{"compound": "Pt2Al3Si", "space_group": "Pn-3m", "method": "r2SCAN", "modulus of rigidity [GPa]": 49, "elastic modulus [GPa]": 132}
{"compound": "Lu4FeCo3C4", "space_group": "P-4m2", "method": "PBEsol", "modulus of rigidity [GPa]": 74, "elastic modulus [GPa]": 191}
{"compound": "WReFeB6", "space_group": "Pnma", "method": "r2SCAN", "modulus of rigidity [GPa]": 243, "elastic modulus [GPa]": 562}
{"compound": "Ni4BeSi7", "space_group": "P-43m", "method": "r2SCAN", "modulus of rigidity [GPa]": 79, "elastic modulus [GPa]": 205}
{"compound": "full-Heusler ScAu2Al", "method": "r2SCAN", "modulus of rigidity [GPa]": 22.4, "elastic modulus [GPa]": 64}
{"compound": "Mn2AlC", "space_group": "P6_3/mmc", "method": "r2SCAN", "modulus of rigidity [GPa]": 110, "elastic modulus [GPa]": 271}
{"compound": "MgNi2Pd9Te2", "space_group": "Pm", "method": "r2SCAN", "modulus of rigidity [GPa]": 32, "elastic modulus [GPa]": 88}
{"compound": "ZrMn2Ru3", "space_group": "P-3m1", "method": "r2SCAN", "modulus of rigidity [GPa]": 53, "elastic modulus [GPa]": 144}
{"compound": "Ag2TaXeF11", "space_group": "C2/c", "method": "r2SCAN", "modulus of rigidity [GPa]": 11, "elastic modulus [GPa]": 28}
{"compound": "LaFe5P3", "space_group": "Cmcm", "method": "r2SCAN", "modulus of rigidity [GPa]": 64, "elastic modulus [GPa]": 162}
{"compound": "Co7Pt2B", "space_group": "Cmcm", "method": "r2SCAN", "modulus of rigidity [GPa]": 80, "elastic modulus [GPa]": 212}
{"compound": "V7Tc7Ni3Al4B14", "space_group": "Amm2", "method": "r2SCAN", "modulus of rigidity [GPa]": 175, "elastic modulus [GPa]": 430}
{"compound": "Rh3Ir2O7", "space_group": "P3", "method": "r2SCAN", "modulus of rigidity [GPa]": 81, "elastic modulus [GPa]": 216}
{"compound": "FeTiO3F", "space_group": "Pc", "method": "r2SCAN+U", "modulus of rigidity [GPa]": 77, "elastic modulus [GPa]": 202}
{"compound": "Mn2FeB6", "space_group": "P6_3/mmc", "method": "r2SCAN", "modulus of rigidity [GPa]": 233, "elastic modulus [GPa]": 544}
{"compound": "Nb2V5MnSiB4", "space_group": "P4/mcc", "method": "r2SCAN", "modulus of rigidity [GPa]": 189, "elastic modulus [GPa]": 449}